DFT results

With HISS, we obtain for Nb$_{4}$W$_{2}$Si$_{3}$Ge [Imma] (remark: doubtful: it includes the strain energy of another functional's geometry) an energy relative to the Amm2 ordering of 2.621 meV/atom.
With BEEF-vdW, we obtain for CaY$_{2}$Au$_{2}$AgIn$_{3}$ [Ima2] (remark: doubtful: it includes the strain energy of another functional's geometry) an energy relative to the Amm2 ordering of -4.164 meV/atom.
Calculations on InGaB2P4 [P1] with GGA-PBEsol yield an energy relative to the Amm2 ordering of -6.956 meV/atom.
With r²SCAN, we obtain for GeSn$_{3}$TeSe$_{3}$ [Imma] (Imma order with 50% unlike pairs) (remark: doubtful: the cells may differ in a second way, such as a distortion that only some of them made, so their differences needn't come from the stated change) an energy relative to the Amm2 ordering of 28.04 meV/atom.